Calculated properties

We ran Boltzmann equation in the hybrid HSE06 on Cu2GeTe2Se [Imm2] and found that its share of the lattice thermal conductivity that is tunnelling between modes at 300 K by the Boltzmann equation in HSE06 is 1.62 % and its mean width of the phonons, as a share of their frequency, in HSE06 at 300 K is 1.8 %. When MgMn2(PO4)2F2 [P-1] is calculated with Boltzmann equation in the hybrid HSE06, the share of the lattice thermal conductivity that is tunnelling between modes at 300 K by the Boltzmann equation in HSE06 is 7.58 % and the mean width of the phonons, as a share of their frequency, in HSE06 at 300 K is 2.0 %. We ran Boltzmann equation in the hybrid HSE06 on AgCdGaTe3 [Cm] and found that its share of the lattice thermal conductivity that is tunnelling between modes at 300 K by the Boltzmann equation in HSE06 is 2.80 %, its ratio of the best direction's lattice thermal conductivity to the worst's at 300 K by the Boltzmann equation in HSE06 is 1.12, its lattice thermal conductivity in its worst direction at 300 K by the Boltzmann equation in HSE06 is 2.13 W/(m K), its mean width of the phonons, as a share of their frequency, at 300 K by the Boltzmann equation in HSE06 is 2.93 % and its mean lattice thermal conductivity in HSE06 at 300 K is 2.25 W/(m K). We ran Boltzmann equation in the hybrid HSE06 on inverse spinel magnesium gallium oxide [Imma] and found that its share of the lattice thermal conductivity that is tunnelling between modes at 300 K by the Boltzmann equation in HSE06 is 1.51 %, its ratio of the lattice thermal conductivity in HSE06 at 300 K in the best direction to that in the worst is 1.12, its lattice thermal conductivity in HSE06 at 300 K in the worst direction is 27.6 W/(m K), its mean width of the phonons, as a share of their frequency, in HSE06 at 300 K is 1.1 % and its mean lattice thermal conductivity at 300 K by the Boltzmann equation in HSE06 is 28.98 W/(m K). As measured, MgGa2O4 (spinel, Fd-3m) has a thermal conductivity of 16.26 W/(m K) (single crystal, 298 K). When SnGeSi2 [I-42d] is calculated with Boltzmann equation in the hybrid HSE06, the share of the lattice thermal conductivity that is tunnelling between modes at 300 K by the Boltzmann equation in HSE06 is 0.35 %, the ratio of the best direction's lattice thermal conductivity to the worst's at 300 K by the Boltzmann equation in HSE06 is 1.12, the lattice thermal conductivity in its worst direction at 300 K by the Boltzmann equation in HSE06 is 52.78 W/(m K), the mean width of the phonons, as a share of their frequency, at 300 K by the Boltzmann equation in HSE06 is 0.18 % and the mean lattice thermal conductivity in HSE06 at 300 K is 57.0 W/(m K). We ran Boltzmann equation in the hybrid HSE06 on CaFe3O5 [Cmcm] and found that its share of the lattice thermal conductivity that is tunnelling between modes at 300 K by the Boltzmann equation in HSE06 is 12.48 % and its mean width of the phonons, as a share of their frequency, at 300 K by the Boltzmann equation in HSE06 is 3.64 %. We ran Boltzmann equation in the hybrid HSE06 on MnSiO3 (manganese(II) metasilicate) [C2/c] and found that its share of the lattice thermal conductivity that is tunnelling between modes at 300 K by the Boltzmann equation in HSE06 is 21.29 % and its mean width of the phonons, as a share of their frequency, at 300 K by the Boltzmann equation in HSE06 is 3.46 %. We ran Boltzmann equation in the hybrid HSE06 on B4C (tetraboron carbide) [Cm] and found that its share of the lattice thermal conductivity that is tunnelling between modes at 300 K by the Boltzmann equation in HSE06 is 0.19 %, its ratio of the best direction's lattice thermal conductivity to the worst's at 300 K by the Boltzmann equation in HSE06 is 1.17, its lattice thermal conductivity in its worst direction at 300 K by the Boltzmann equation in HSE06 is 162.90 W/(m K), its mean width of the phonons, as a share of their frequency, at 300 K by the Boltzmann equation in HSE06 is 0.17 % and its mean lattice thermal conductivity in HSE06 at 300 K is 175.5 W/(m K). Experiment gives B4C (R-3m) a thermal conductivity of 27 W/(m K) (ceramic, 298 K, typical recommended value). When La2SnSe [I41/amd] is calculated with Boltzmann equation in the hybrid HSE06, the share of the lattice thermal conductivity that is tunnelling between modes at 300 K by the Boltzmann equation in HSE06 is 2.25 % and the mean width of the phonons, as a share of their frequency, at 300 K by the Boltzmann equation in HSE06 is 0.72 %. When Ba2Cu2CoO2S2 [I4/mmm] is calculated with Boltzmann equation in the hybrid HSE06, the share of the lattice thermal conductivity that is tunnelling between modes at 300 K by the Boltzmann equation in HSE06 is 10.94 % and the mean width of the phonons, as a share of their frequency, at 300 K by the Boltzmann equation in HSE06 is 7.84 %. When PbCuF6 [P-1] is calculated with Boltzmann equation in the hybrid HSE06, the share of the lattice thermal conductivity that is tunnelling between modes at 300 K by the Boltzmann equation in HSE06 is 11.19 % and the mean width of the phonons, as a share of their frequency, in HSE06 at 300 K is 5.1 %. We ran Boltzmann equation in the hybrid HSE06 on Sr3Ga2O6 [I4/mmm] and found that its share of the lattice thermal conductivity that is tunnelling between modes at 300 K by the Boltzmann equation in HSE06 is 10.74 %, its ratio of the best direction's lattice thermal conductivity to the worst's at 300 K by the Boltzmann equation in HSE06 is 1.45, its lattice thermal conductivity in its worst direction at 300 K by the Boltzmann equation in HSE06 is 3.88 W/(m K), its mean width of the phonons, as a share of their frequency, at 300 K by the Boltzmann equation in HSE06 is 3.32 %, its mean lattice thermal conductivity at 300 K by the Boltzmann equation in HSE06 is 5.04 W/(m K) and its mean lattice thermal conductivity in HSE06 at 300 K in grains of 20 nm is 3.01 W/(m K). When Be2Ge2AsP3 [C2] is calculated with Boltzmann equation in the hybrid HSE06, the share of the lattice thermal conductivity that is tunnelling between modes at 300 K by the Boltzmann equation in HSE06 is 0.08 %, the ratio of the best direction's lattice thermal conductivity to the worst's at 300 K by the Boltzmann equation in HSE06 is 1.11, the lattice thermal conductivity in its worst direction at 300 K by the Boltzmann equation in HSE06 is 53.24 W/(m K), the mean width of the phonons, as a share of their frequency, at 300 K by the Boltzmann equation in HSE06 is 0.25 % and the mean lattice thermal conductivity in HSE06 at 300 K is 55.72 W/(m K). When CuV2O6 (copper(II) metavanadate) [P-1] is calculated with Boltzmann equation in the hybrid HSE06, the share of the lattice thermal conductivity that is tunnelling between modes at 300 K by the Boltzmann equation in HSE06 is 10.24 % and the mean width of the phonons, as a share of their frequency, at 300 K by the Boltzmann equation in HSE06 is 3.15 %. When Sr3MgGeN4 [Pnna] is calculated with Boltzmann equation in the hybrid HSE06, the share of the lattice thermal conductivity that is tunnelling between modes at 300 K by the Boltzmann equation in HSE06 is 10.24 %, the ratio of the lattice thermal conductivity in HSE06 at 300 K in the best direction to that in the worst is 1.31, the lattice thermal conductivity in HSE06 at 300 K in the worst direction is 3.02 W/(m K), the mean width of the phonons, as a share of their frequency, in HSE06 at 300 K is 1.9 % and the mean lattice thermal conductivity at 300 K by the Boltzmann equation in HSE06 is 3.57 W/(m K). We ran Boltzmann equation in the hybrid HSE06 on double perovskite tricalcium tellurate and found that its share of the lattice thermal conductivity that is tunnelling between modes at 300 K by the Boltzmann equation in HSE06 is 17.47 %, its ratio of the best direction's lattice thermal conductivity to the worst's at 300 K by the Boltzmann equation in HSE06 is 1.06, its lattice thermal conductivity in its worst direction at 300 K by the Boltzmann equation in HSE06 is 2.94 W/(m K), its mean width of the phonons, as a share of their frequency, in HSE06 at 300 K is 3.1 % and its mean lattice thermal conductivity in HSE06 at 300 K is 3.05 W/(m K).